- tetragonal Zr<sub>2</sub>AuAg (P4mm): rSCAN density of states within about 0.2 eV of the Fermi level 0.525 states/eV per atom, mean Fermi velocity 4.931 10⁵ m/s
- rhombohedral Cd<sub>5</sub>SSe<sub>2</sub>Te<sub>2</sub> (R3m): DFT-PBEsol density of states within about 0.2 eV of the Fermi level 0.235 states/eV per atom
- trigonal Ti<sub>3</sub>MoC<sub>2</sub>As<sub>2</sub> (P3m1): TM density of states within about 0.2 eV of the Fermi level 0.237 states/eV per atom
- hexagonal Zr<sub>4</sub>AsN<sub>2</sub>S (P-6m2): HSEsol density of states within about 0.2 eV of the Fermi level 0.331 states/eV per atom
- tetragonal Y<sub>2</sub>SbSe (P4/mmm): DFT-HSE06 density of states within about 0.2 eV of the Fermi level 0.298 states/eV per atom, mean Fermi velocity 8.349 10⁵ m/s, shear modulus (Hill average) 44.65 GPa, Young's modulus (Hill average) 111.1 GPa, elastic constant C11 127.3 GPa, elastic constant C12 68.48 GPa
- SrAu2InSn (Imm2): DFT-PBEsol density of states within about 0.2 eV of the Fermi level 0.409 states/eV per atom, shear modulus (Hill average) 13.66 GPa, Young's modulus (Hill average) 38.34 GPa, Poisson's ratio (Hill average) 0.403, longitudinal speed of sound in a polycrystal 2.929 km/s, transverse speed of sound in a polycrystal 1.182 km/s
- BaCu2In (R-3m), on the lattice of BaPt2In: DFT-HSE06 density of states within about 0.2 eV of the Fermi level 0.581 states/eV per atom, mean Fermi velocity 5.252 10⁵ m/s
- orthorhombic MgHfAg<sub>4</sub> (Cmmm), at 3 GPa: OFR2 density of states within about 0.2 eV of the Fermi level 0.386 states/eV per atom